With MVS, we obtain for TiTaRe3 (Fmm2) (external pressure of 10 GPa) a density of electronic states g(E) within roughly 0.2 eV on either side of the Fermi level of 0.495 states/eV per atom.
Calculations on Sr2NiPt3Si4 (P-4m2) with PBEsol yield a lowest Γ-point phonon frequency excluding acoustic modes (imaginary reported as negative) of 63.36 cm^-1.